{"formula": "trigonal Cu1 Pt1 Rh1", "sg": "P3m1", "xc": "DFT (r2SCAN)", "net magnetic moment μ [μB per atom]": 0.17}
{"formula": "rhombohedral La1 O4 U1", "sg": "R-3m", "xc": "r²SCAN+U", "net magnetic moment μ [μB per atom]": 0.00}
{"formula": "V4C2PS", "sg": "P-6m2", "xc": "DFT (r2SCAN)", "net magnetic moment μ [μB per atom]": 0.02}
{"formula": "rhombohedral Ca3 Ni1 Pd6 Pt2", "sg": "R-3m", "xc": "DFT (r2SCAN)", "net magnetic moment μ [μB per atom]": 0.00}
{"formula": "Ca3LaFe4O12", "sg": "Pm", "xc": "r²SCAN+U", "net magnetic moment μ [μB per atom]": 0.00}
{"formula": "orthorhombic Ir3 Ru1 V4", "sg": "Pmc21", "xc": "DFT (r2SCAN)", "net magnetic moment μ [μB per atom]": 0.00}
{"formula": "hexagonal Ga2 Ni1 Zr6", "sg": "P-62m", "xc": "DFT (r2SCAN)", "net magnetic moment μ [μB per atom]": 0.08}
{"formula": "CsTlCrCl6", "sg": "P312", "xc": "r²SCAN+U+rVV10", "net magnetic moment μ [μB per atom]": 0.22}
{"formula": "Y2Ni16Ga", "sg": "R3m", "xc": "DFT (r2SCAN)", "net magnetic moment μ [μB per atom]": 0.34}
{"formula": "rhombohedral Ce1 O10 U4", "sg": "R-3m", "xc": "r²SCAN+U", "net magnetic moment μ [μB per atom]": 0.53}
{"formula": "tetragonal Ir4 La2 Ni1 P3", "sg": "P-4m2", "xc": "DFT (r2SCAN)", "net magnetic moment μ [μB per atom]": 0.05}
{"formula": "rhombohedral Al2 Hf3 Zn7", "sg": "R-3m", "xc": "DFT (r2SCAN)", "net magnetic moment μ [μB per atom]": 0.01}
{"formula": "CePO4", "sg": "P6222", "xc": "r²SCAN+U", "net magnetic moment μ [μB per atom]": 0.06}
{"formula": "triclinic C16H18N4Na2O12V2", "sg": "P-1", "xc": "r²SCAN+rVV10", "net magnetic moment μ [μB per atom]": 0.00}
{"formula": "tetragonal Hf3 Mn2 Zn1", "sg": "P4/mmm", "xc": "DFT (r2SCAN)", "net magnetic moment μ [μB per atom]": 0.61}
{"formula": "orthorhombic Ag1 Fr1 Pa1 Se3", "sg": "Cmcm", "xc": "r²SCAN+rVV10", "net magnetic moment μ [μB per atom]": 0.00}
{"formula": "orthorhombic Si5 V6", "sg": "Ibam", "xc": "DFT (r2SCAN)", "net magnetic moment μ [μB per atom]": 0.12}
{"formula": "Tl3RuBr7", "sg": "P1", "xc": "r²SCAN+rVV10", "net magnetic moment μ [μB per atom]": 0.00}
{"formula": "HfGeMoO6", "sg": "P42nm", "xc": "r²SCAN+U", "net magnetic moment μ [μB per atom]": 0.00}
{"formula": "monoclinic Br8 Cr1 Cs3 Tl3", "sg": "C2/m", "xc": "r²SCAN+U+rVV10", "net magnetic moment μ [μB per atom]": 0.27}
{"formula": "monoclinic Li1 O11 P3 V2", "sg": "C2", "xc": "r²SCAN+U", "net magnetic moment μ [μB per atom]": 0.24}
{"formula": "rhombohedral Br6 Eu1 Rb4", "sg": "R-3c", "xc": "r²SCAN+rVV10", "net magnetic moment μ [μB per atom]": 0.64}
{"formula": "triclinic Cu3 F1 O3", "sg": "P-1", "xc": "DFT (r2SCAN)", "net magnetic moment μ [μB per atom]": 0.00}
{"formula": "orthorhombic Co1 Hf1 Ni1 Zr1", "sg": "Amm2", "xc": "DFT (r2SCAN)", "net magnetic moment μ [μB per atom]": 0.00}
{"formula": "tetragonal Pd1 Ti12 Zn3", "sg": "P4/mmm", "xc": "DFT (r2SCAN)", "net magnetic moment μ [μB per atom]": 0.10}
{"formula": "rhombohedral Co1 Ir1 Sr2", "sg": "R3m", "xc": "r²SCAN+rVV10", "net magnetic moment μ [μB per atom]": 0.00}
{"formula": "monoclinic S6 Ta1 U2", "sg": "P21/c", "xc": "DFT (r2SCAN)", "net magnetic moment μ [μB per atom]": 0.00}
{"formula": "orthorhombic Co1 Rb2 Se2", "sg": "Ibam", "xc": "r²SCAN+rVV10", "net magnetic moment μ [μB per atom]": 0.00}
{"formula": "orthorhombic Ga1 Sr1 Y1", "sg": "Cmcm", "xc": "DFT (r2SCAN)", "net magnetic moment μ [μB per atom]": 0.00}
{"formula": "Bi4MnSe7", "sg": "C2/m", "xc": "r²SCAN+rVV10", "net magnetic moment μ [μB per atom]": 0.00}
{"formula": "orthorhombic Co3 Nb2 Ni3", "sg": "Pmmm", "xc": "DFT (r2SCAN)", "net magnetic moment μ [μB per atom]": 0.09}
{"formula": "monoclinic As1 Ni1 O6 Zn2", "sg": "C2/c", "xc": "r²SCAN+U", "net magnetic moment μ [μB per atom]": 0.00}